DFT results

potassium germanium tribromide in #33 by r²SCAN+rVV10 => theoretical density 3.63 g/cm³, energy relative to competing phases -3 meV per atom, energy of cohesion 3.05 eV/atom